Simulation summary

Within DFT (LDA), Hf₄Nb (No. 164) (at p = 1 GPa) is found to have a change in volume of -0.775 %.

Within DFT (PBEsol), NiCuAl₃ (No. 156) (at p = 2.5 GPa) is found to have a change in volume of -1.844 %.

AgCuCl2 (R3m) (at 3 GPa) was studied in DFT (PBE), where its change in volume equals -7.417 %.

Within DFT (PBEsol), Sr2H2ClBr (P4mm) (at 16 GPa) is found to have a change in volume of -21.19 %.

Within PBE+D3(BJ), ordered HfS₁.₅Se₀.₅ (No. 156) (at p = 8 GPa) is found to have a change in volume of -12.76 %.

Within DFT (LDA), Pb₃C₂Ge (No. 156) (at p = 1 GPa) is found to have a change in volume of -1.841 %.

Ge₂SiC (No. 156) (at p = 1.5 GPa) was studied in rev-vdW-DF2, where its change in volume equals -2.567 %.

VTa₂NbN₄ (No. 156) (at p = 1.5 GPa) was studied in DFT (r2SCAN), where its change in volume equals -0.610 %.